When C on O's site in SrWO4 (space group P4/nbm) is calculated with r2SCAN with HSE06 band edges, the (+/0) CTL above the VBM is 2.57 eV, the donor ionization energy (+/0) is 2.77 eV, the acceptor ionization energy (0/−) is 4.14 eV, the (0/−) CTL below the CBM is 1.20 eV, the (−/2−) CTL above the VBM is 4.21 eV and the (−/2−) CTL below the CBM is 1.13 eV. We ran DD-RSH-CAM on As on Ga's site in Ga4AsP3 (space group P-43m) and found that its (2+/+) CTL above the VBM is 0.80 eV, its (2+/+) CTL below the CBM is 1.16 eV, its (+/0) CTL above the VBM is 1.18 eV and its donor ionization energy (+/0) is 0.78 eV. We ran DFT-HSE06 on Se-site N (NSe) in Cu$_{2}$SiSe$_{3}$ (space group Cc) (site 4a at 0.39 0.08 0.14) and found that its acceptor ionization energy (0/−) is 0.05 eV and its (0/−) CTL below the CBM is 1.35 eV. When a complex of Hf-site W and Hf-site Mg (WHf–MgHf) in ordered Hf$_{0.5}$Zr$_{0.5}$O$_{2}$ (space group Pc) (an ordered alloy) is calculated with DFT-HSE06, the (+/0) CTL above the VBM is 0.83 eV, the donor ionization energy (+/0) is 4.76 eV, the acceptor ionization energy (0/−) is 3.44 eV, the (0/−) CTL below the CBM is 2.14 eV, the (−/2−) CTL above the VBM is 3.86 eV and the (−/2−) CTL below the CBM is 1.72 eV. When a complex of Al-site Li and Al-site Hf (LiAl–HfAl) in wurtzite aluminum nitride (space group P6$_{3}$mc) is calculated with PBE0, the (+/0) CTL above the VBM is 1.06 eV and the acceptor ionization energy (0/−) is 1.65 eV. When Mn on Mg's site in Mg2HgZnS4 (space group I-42m) is calculated with DFT-HSE06, the (+/0) CTL above the VBM is 0.12 eV and the donor ionization energy (+/0) is 2.67 eV. We ran DFT-HSE06 on a complex of Si-site Sn and Si-site Ge (SnSi–GeSi) in α-quartz silica (space group P3$_{2}$21) and found that its acceptor ionization energy (0/−) is 6.08 eV and its (0/−) CTL below the CBM is 1.70 eV. We ran DFT-HSE06 on an O interstitial (O$_{\mathrm{i}}$) in Na$_{2}$Te$_{2}$O$_{5}$ (sodium ditellurite) (space group C2/c) (remark: further charges may be stable) and found that its (0/2−) CTL above the VBM is 2.58 eV and its (0/2−) CTL below the CBM is 1.51 eV. We ran DFT-HSE06 on a complex of Ga-site Sn and O-site C (SnGa–CO) in monoclinic gallium oxide (remark: C_O–Sn_Ga(+5) may not be converged) and found that its (5+/+) CTL above the VBM is 1.99 eV and its (5+/+) CTL below the CBM is 2.20 eV. We ran DFT-r2SCAN on B on Si's site next to B on Si's site in 3C-SiC (space group F-43m) and found that its acceptor ionization energy (0/−) is 0.66 eV and its (−/2−) CTL above the VBM is 0.89 eV. When La-site Mg (MgLa) in BaLaAuSeS$_{2}$ (space group Cmcm) is calculated with DFT-HSE06, the (+/−) CTL above the VBM is 0.41 eV and the (+/−) CTL below the CBM is 2.02 eV. When a Ba interstitial (Ba$_{\mathrm{i}}$) in orthorhombic barium indate is calculated with DFT-HSE06 (remark: further charges may be stable), the (2+/+) CTL above the VBM is 2.11 eV, the (2+/+) CTL below the CBM is 0.08 eV, the (+/0) CTL above the VBM is 2.17 eV and the donor ionization energy (+/0) is 0.02 eV.